Calculated properties

Compound & Functional & Remark & Rate per path of hopping in the easiest direction (25 °C) [s⁻¹] & Rate per path of hopping in the easiest direction (100 °C) [s⁻¹] & Rate per path of hopping in the easiest direction (250 °C) [s⁻¹] & Rate per path of hopping in the easiest direction (400 °C) [s⁻¹] \\
\hline
single Al adatom on a monolayer of Al adopting the in-plane lattice of Ru(0001) & transition-state theory on r²SCAN+rVV10 & not checked against measurements; the added element's arrangement is assumed & 9.2e+08 & 5.5e+09 & 4.2e+10 & 1.3e+11 \\
isolated Ag_ad on Cu(100) (biaxial tension, ε = 1.5%) & transition-state theory on RPBE with r²SCAN+rVV10's prefactor & not checked against measurements & 1.9e+06 & 3.2e+07 & 7.9e+08 & 4.7e+09 \\
isolated Cu adatom on the single-layer Ta0.75Cu0.25/Ta(110) surface alloy & transition-state theory on RPBE with r²SCAN+rVV10's prefactor & not checked against measurements; the added element's arrangement is assumed & 1.9e+06 & 3.2e+07 & 8.2e+08 & 5e+09 \\
isolated Mo adatom on Co(0001) with 25% In in the top layer & transition-state theory on RPBE & not checked against measurements; the adatom is metastable, as it's lower once it enters or rearranges the surface; the added element's arrangement is assumed & 0.00052 & 0.72 & 2700 & 260000 \\
a single Ru adatom on one layer of pseudomorphic Pt on W(110) & transition-state theory on PBEsol with r²SCAN+rVV10's prefactor & not checked against measurements; the added element's arrangement is assumed & 32 & 4900 & 1.5e+06 & 3.7e+07 \\
a single Ag adatom on Ag(111) under 3% of biaxial tension & transition-state theory on r²SCAN+rVV10 & not checked against measurements; only a scale, as the barrier is under 3 kT & 1e+11 & 1.8e+11 & 3.2e+11 & 4.4e+11 \\
molybdenum adatom on hafnium (0001) & transition-state theory on PBEsol & the same calculation in r2SCAN+rVV10 missed its lab check on barriers; functionals disagree on its spin & 2.9e+07 & 2.8e+08 & 3.6e+09 & 1.5e+10 \\
a single Au adatom on TiN(111), with a full layer of NH in the places of the next N & transition-state theory on RPBE with r²SCAN+rVV10's prefactor & the same calculation in r2SCAN+rVV10 missed its lab check on barriers; an idealized termination; only a scale, as the barrier is under 3 kT & 3.6e+11 & 4e+11 & 4.4e+11 & 4.7e+11 \\
molybdenum adatom on rhodium (110) & transition-state theory on RPBE with PBEsol's prefactor & the same calculation in r2SCAN+rVV10 missed its lab check on barriers; the adatom is metastable, as it's lower once it enters or rearranges the surface & 1.6e+06 & 2.7e+07 & 6.8e+08 & 4e+09 \\
a single Ir adatom on Mo(110) & transition-state theory on RPBE with r²SCAN+rVV10's prefactor & the same calculation in r2SCAN+rVV10 missed its lab check on barriers & 0.65 & 190 & 120000 & 4.5e+06 \\
single silver adatom on the hydrogen-terminated (111) surface of silicon (one hydrogen atom per top-layer atom) & transition-state theory on PBEsol with r²SCAN+rVV10's prefactor & the same calculation in r2SCAN+rVV10 missed its lab check on barriers & 7.2e+08 & 3.6e+09 & 2.2e+10 & 6.1e+10 \\
one Rh adatom on pseudomorphic 2 ML Rh/Ir(111) & transition-state theory on r²SCAN+rVV10 with PBEsol's prefactor & not checked against measurements; the program warned about an electronic state; functionals disagree on its spin; the slab's magnetism may be an artefact; the added element's arrangement is assumed & 2.8e+08 & 1.8e+09 & 1.5e+10 & 4.7e+10 \\